## Y3Pd12In (P4/mmm)
r²SCAN results
Y 4d electron count per atom (filled states): 2.0
DOS-weighted average of E − E_F over occupied Y 4d states: -2.74 eV
Pd 4d electron count per atom (filled states): 9.4
DOS-weighted average of E − E_F over occupied Pd 4d states: -2.50 eV
In 5s electron count per atom (filled states): 1.2
DOS-weighted average of E − E_F over occupied In 5s states: -5.58 eV